{"formula": "strontium manganese tin oxide (Sr4MnSn3O12)", "sg": "P4/mmm, #123", "xc": "r²SCAN", "largest single-site spin moment (m_max) [μB]": 3.030}
{"formula": "lanthanum iron oxide", "sg": "R-3c, #167", "case": "spins alternating (0001) planes", "xc": "PBE", "largest single-site spin moment (m_max) [μB]": 3.904, "lab value": "LaFeO3 (Pnma): ordered moment = 4.6 μB (for Fe)"}
{"formula": "rubidium gadolinium cadmium selenide (RbGdCdSe3)", "sg": "Cmcm, #63", "xc": "PBE+U", "largest single-site spin moment (m_max) [μB]": 6.870}
{"formula": "Ba2NiVO6", "sg": "Fm-3m", "xc": "PBE+U", "largest single-site spin moment (m_max) [μB]": 1.750}
{"formula": "barium cobalt chromium oxide (Ba5CoCr4O14)", "sg": "P-3m1, #164", "xc": "PBE+U", "largest single-site spin moment (m_max) [μB]": 2.850}
{"formula": "cadmium manganese telluride (CdMnTe2)", "sg": "Pmmm, #47", "xc": "PBE", "largest single-site spin moment (m_max) [μB]": 4.211}
{"formula": "titanium vanadium sulfide (TiVS4)", "case": "2D sheet", "xc": "HSEsol", "remark": "doubtful", "largest single-site spin moment (m_max) [μB]": 1.341}
{"formula": "La2MnAlO6", "sg": "P4/mmm", "case": "at 8 GPa", "xc": "PBE", "remark": "doubtful", "largest single-site spin moment (m_max) [μB]": 2.779}
{"formula": "EuSrHfZrO6", "sg": "F-43m, #216", "xc": "PBE", "largest single-site spin moment (m_max) [μB]": 6.660}
{"formula": "sodium chromium oxide (Na4CrO4)", "sg": "P-1, #2", "xc": "PBE+U", "largest single-site spin moment (m_max) [μB]": 1.970}
{"formula": "CaMgMn2Bi4", "sg": "Pmm2", "case": "at 2 GPa", "xc": "PBEsol", "largest single-site spin moment (m_max) [μB]": 3.425}
{"formula": "zirconium vanadium sulfide (ZrVS4)", "sg": "P-3m1, #164", "xc": "LDA", "largest single-site spin moment (m_max) [μB]": 0.995}